Fe14CoGa [#65]; WC; net magnetization 2.0 Bohr magnetons per atom
NpCuPO [#129]; DFT (LDA); formation enthalpy -1.6 eV/atom
Co2NiAgAl4 [Pmm2]; HISS; D(E) averaged from about 0.2 eV below to about 0.2 eV above EF 0.170 states/eV per atom; spin polarization P close to the Fermi level -5.08 %; maximum site-projected spin moment 1.598 μ_B
V6MnCo [Cmmm], at 5 GPa; DFT (r2SCAN); lattice parameter along the a axis 5.764 Å; b-axis lattice constant 17.29 Å; cell parameter along the c axis 5.765 Å; mass density 7.275 g/cm³; average nearest-neighbor distance ⟨dNN⟩ 2.486 Å; shortest V–X distance (X in the first shell) 2.476 Å
Cs3ClBr2 [#164]; DFT (PBEsol) (remark: without LO-TO splitting); highest phonon wavenumber at q = 0 (without LO–TO splitting) 122 cm⁻¹
In3Ga3PAs5 [#146], uniaxial ε_[0001] = +1%, ε⊥ = 0; r2SCAN0; calculated minimum direct band gap 1.348 eV
Co3PdTe8 [#12]; DFT (r2SCAN); formation enthalpy -0.2 eV/atom
ZrOs2Sn [Fm-3m]; DFT (r2SCAN); c44 126.3 GPa; polycrystalline Poisson's ratio ν (Hill average) 0.281; speed of sound (longitudinal, polycrystalline) 5.243 km/s; transverse wave speed cT in a polycrystalline solid 2.895 km/s; θD^el 373.7 K